RuO4/RuAl(100) (Al-terminated) by rev-vdW-DF2 (remark: the surface itself rearranges) => shortest adsorbate-to-substrate Ru–Al bond distance 2.31 Å, nearest-neighbor distance from adsorbate Ru to surface Ru 2.94 Å, shortest adsorbate-to-substrate O–Al bond distance 1.83 Å, Ru–O bond length in the adsorbate 2.11 Å